First-principles data

Calculations on O$_8$Re$_2$Sn [P$\bar{3}$m1] with r2SCAN yield a bulk modulus of 17 GPa.
Calculations on FeSn$_2$Zr$_6$ [P$\bar{6}$2m] with PBEsol yield a shear modulus of 51 GPa and a Young's modulus of 134 GPa.